Simulation summary

NdMoO4Br (space group P-1), (02-1) surface by r2SCAN -> γ_surf 0.37 J m-2
Li2Ni3Zn4 (space group P-3m1), (0001) surface, no spin by r2SCAN -> γ_surf 0.69 J m-2
MnCu2Te3 (031) (space group Fdd2, #43) by r2SCAN -> γ_surf 0.24 J m-2
Ti3O3N2 (010) (space group Cmcm, #63) by r2SCAN -> γ_surf 0.98 J m-2
CuZr2Si4 (111) (space group Cmcm, #63) by r²SCAN+rVV10 -> γ_surf 2.06 J m-2
FeTi4 (100) (space group I4/m, #87) by r2SCAN -> γ_surf 2.02 J m-2
Ho2RuZn3 (space group R-3m), (11-20) surface by r2SCAN -> γ_surf 1.46 J m-2
CuLaGe2 (110) (space group Cmcm, #63) by r2SCAN -> γ_surf 1.08 J m-2